{"formula": "Al3Co2Fe (110)", "sg": "P4/mmm", "case": "4.0 Å slab", "xc": "PET-OMat-S (machine-learned potential)", "surface energy [J/m2]": 1.98}
{"formula": "Al2Pt3La (110)", "sg": "Cmcm", "case": "19.0 Å slab", "xc": "DFT (PBEsol)", "surface energy [J/m2]": 1.64}
{"formula": "KCaAs", "sg": "P4/nmm", "case": "(100) surface, 5.1 Å film", "xc": "PET-OMAD-S (machine-learned potential)", "surface energy [J/m2]": 0.41}
{"formula": "Ba3As (11-20)", "sg": "R-3m", "case": "9.2 Å slab", "xc": "r2SCAN meta-GGA", "surface energy [J/m2]": 0.43}
{"formula": "Pt2Mg3Ba2 (110)", "sg": "C2/m", "case": "4.0 Å slab", "xc": "DFT (PBEsol)", "surface energy [J/m2]": 0.71}
{"formula": "BaInTaO5", "sg": "C2/c", "case": "(010) surface, 9.7 Å film", "xc": "r²SCAN+D3(BJ)-ATM", "surface energy [J/m2]": 2.13}
{"formula": "hexagonal close-packed Al (10-11)", "case": "10.9 Å slab", "xc": "r²SCAN+D3(BJ)-ATM", "surface energy [J/m2]": 1.16, "experimental value": "Al (Fm-3m): mean surface energy 0.98 J/m²"}
{"formula": "ordered Mg0.5Hg0.5O (001)", "sg": "C2/c", "case": "5.3 Å slab", "xc": "DFT-LDA", "remark": "doubtful: it includes the strain energy of another functional's geometry", "surface energy [J/m2]": 0.49}
{"formula": "ordered Cs0.8K0.2H (11-20)", "sg": "R-3m", "case": "8.6 Å slab", "xc": "HSE06 hybrid DFT", "surface energy [J/m2]": 0.20}
{"formula": "BaIr2As2", "sg": "I4/mmm", "case": "(100) surface, 4.0 Å film", "xc": "HSE06 hybrid DFT", "remark": "doubtful: it includes the strain energy of another functional's geometry", "surface energy [J/m2]": 0.98}
{"formula": "Ca2Ge3O8", "sg": "C2/m", "case": "(110) surface, 5.1 Å film", "xc": "DFT (PBEsol)", "surface energy [J/m2]": 0.88}
{"formula": "TlSbTeO6", "sg": "P312", "case": "(11-20) surface, 5.3 Å film", "xc": "HSE06 hybrid DFT", "surface energy [J/m2]": 0.65}
{"formula": "Al3As2Sb (010)", "sg": "Pmn21", "case": "12.4 Å slab", "xc": "HSE06 hybrid DFT", "surface energy [J/m2]": 0.64}
{"formula": "AgCaSr (100)", "sg": "I4mm", "case": "7.6 Å slab", "xc": "DFT-LDA", "surface energy [J/m2]": 0.88}
{"formula": "Hf2NbMoC4", "sg": "R3m", "case": "(11-20) surface, 6.4 Å film", "xc": "AM05", "remark": "doubtful: it includes the strain energy of another functional's geometry", "surface energy [J/m2]": 3.32}
{"formula": "In2RhBa (001)", "sg": "Cmcm", "case": "12.0 Å slab", "xc": "r2SCAN meta-GGA", "surface energy [J/m2]": 0.84}